Computed values

Calculations on gaseous Ni(EtCp) (name: (ethylcyclopentadienyl)nickel) with binary-encounter-Bethe (BEB) theory on Hartree-Fock orbitals with an ωB97M-V threshold (remark: not checked against measurements) yield a Maxwellian EII rate coefficient at kT_e = 2 eV of 1.2e-15 m³/s and a Maxwellian EII rate coefficient at kT_e = 3 eV of 6.1e-15 m³/s. With rev-vdW-DF2, we obtain for the band of the symmetric C-H stretch of CH3 bonded to N (one mode per cell) at the reacting site after the step SiMe3(NMe2) → SiMe3* + NMe2* on bare InP(110) (1.5 nm² cell) (remark: the product may have lower forms) a ⟨d⟩ of the stretching bonds of 1.114 Å. With LDA on r2SCAN+rVV10 geometries, we obtain for a free-standing (110) thin film of cubic zinc blende GaN (space group F-43m), 10 cation layers thick (Miller indices referred to a 4.5 × 4.5 × 4.5 Å cell, 2×2 surface cell, 3 H2O adsorbed per 57 Å² cell on each surface) (remark: the same calculation in r2SCAN+rVV10 missed its lab check) a surface energy γ (mean of both faces, relative to the crystal and free H2O at 0 K) of -0.11 J/m² and an average adsorption energy E_ads per H2O molecule, referenced to the clean slab (negative if favourable) of -2.665 eV. With transition-state theory on HSE06-D3(BJ)//r2SCAN+rVV10, we obtain for the reaction O-Y(MeCp)2* + H2O → O-Y(MeCp)(OH)* + MeCpH (co-reactant's ligand exchange; following O-H* + Y(MeCp)3 → O-Y(MeCp)2* + MeCpH; the grafted Y is bonded to one O and one OH of the surface) on hydroxylated bixbyite Y2O3(111), with 3.1 bridging OH per nm² (1.94 nm² cell) (remark: r2SCAN+rVV10 missed its lab check on barriers; the barrier may be largely the molecule's release from another site; the products lie above the transition state) a common logarithm of the barrier-crossing frequency per free site, in s⁻¹, from the gas at 1 Torr and 200 °C of 2.2, a common logarithm of the barrier-crossing frequency per free site, in s⁻¹, from the gas at 1 Torr and 300 °C of 2.2, a common logarithm of the barrier-crossing frequency per free site, in s⁻¹, from the gas at 1 Torr and 400 °C of 2.2, a base-10 logarithm of the rate constant (s⁻¹) at 100 °C, with the adsorbed state as the initial state of 0.2, a base-10 logarithm of the rate constant (s⁻¹) at 200 °C, with the adsorbed state as the initial state of 2.9 and a base-10 logarithm of the rate constant (s⁻¹) at 300 °C, with the adsorbed state as the initial state of 4.7. Calculations on interstitial Au in α-quartz GeO2 [P3121] (in the lowest form on its migration path) with PBEsol (remark: a rival form or path lies close; not checked against measurements) yield a relaxation volume (charge state +1, electron reservoir at the VBM) of 19.7 Å³ and a relaxation volume in charge state +1 with the Fermi level at the conduction band minimum of 24.7 Å³. With rev-vdW-DF2, we obtain for AlI3* → AlI2* + I* on Al/Ni-terminated NiAl(110) with 3.2 preadsorbed CH2CHCH2 per nm² (in-plane cell area 0.94 nm²) (remark: this method missed its lab check on clean surfaces' barriers; the surface itself rearranges) an energy of the activated complex relative to the reactant in the gas phase of -1.38 eV. With rev-vdW-DF2, we obtain for the band of the O-H stretch of hydrogen-bonded OH bonded to two Zn (one mode per cell) at the reacting site before the step O-SiH2(NEt2)* + H2O → O-SiH2(OH)* + HNEt2 (earlier: SiH2(NEt2)2 binds at O-H and loses NEt2 as HNEt2) on amorphous InGaZnO4 with 6.9 OH/nm² (in-plane cell area of 1.2 nm²) (remark: not checked against measurements; one small patch, and a learned potential made the glass) a surface-normal component of the infrared intensity per cell of 16 km/mol. Calculations on the reaction Al(N(CH3)2)2(iPr-amd)* → Al(N(CH3)2)(iPr-amd)* + N(CH3)2* on Al/Cu-terminated θ-CuAl2(101) (iPr-amd: N,N'-diisopropylacetamidinate) with harmonic transition-state theory on RPBE//rev-vdW-DF2 yield a log10 of the reverse rate constant in s⁻¹ at 300 °C, per site at unit coverages of 2.0 and a log10 of the reaction probability per gas-surface collision at 300 °C of -14.4. With ωB97M-V/C-PCM//B3LYP-D4, we obtain for wet-chemical oxidation of the Ge-Ge bond in the germanium model cluster GeH(GeH3)(OH)-GeH3 by aqueous H2O2 containing HCl (stepwise oxidation by 1 molar preassociated etchant with 3 added explicit waters) (remark: this method missed its lab check) a G(reactant complex) − G(separated reactants) at 25 °C of 18.3 kJ/mol, a ΔG for forming the first intermediate, an adduct, from the separate reactants at 25 °C of 5.8 kJ/mol, a ΔG(IM2) relative to isolated reactants (adduct, T = 25 °C) of 26.1 kJ/mol, a Gibbs energy of the third transition state relative to the separated reactants (2 Ge-O bonds form, Ge-Ge breaks, O-O breaks and H transfer, 25 °C) of 112.4 kJ/mol and a ΔG of the product complex vs. separated reactants (25 °C) of -359.4 kJ/mol. With rev-vdW-DF2, we obtain for an ordered monolayer of the thiol C8H18S (R-SH → RS* + ½ H2, R = octyl) on uncoated RuAl(110) substrate (3.19 × 10¹⁴ molecules/cm², 2 per cell) (remark: this kind of calculation missed its lab check; r2SCAN+rVV10's magnetism here may be an artefact) a ML thickness (top atom of uncoated substrate to top atom of film, leaving out H) of 7.9 Å. With binary-encounter-Bethe (BEB) theory on G0W0 levels//ωB97X-D3(BJ), we obtain for gaseous VO2Cl (name: chlorodioxovanadium) (remark: not checked against measurements) a total electron-impact ionization cross section at 12 eV of 0.0104 Å², a total electron-impact ionization cross section at 15 eV of 0.861 Å², a total electron-impact ionization cross section at 20 eV of 2.98 Å², a total electron-impact ionization cross section at 30 eV of 5.88 Å², a total electron-impact ionization cross section at 50 eV of 8.54 Å² and a total electron-impact ionization cross section at 70 eV of 9.37 Å². Calculations on the reaction Rh(acac)(cod)* → Rh(cyclo[CH2CH2CHCHCH2CHCHCH])(acac)* + H* on Rh(111) precovered with 15.9 Zn per nm² (1.57 nm² cell, acac: acetylacetonate, cod: 1,5-cyclooctadiene) with RPBE//rev-vdW-DF2 (remark: the reactant is unbound in this method, so this means little) yield a forward barrier Ea,fwd, referenced to the adsorbed reactant of 2.63 eV.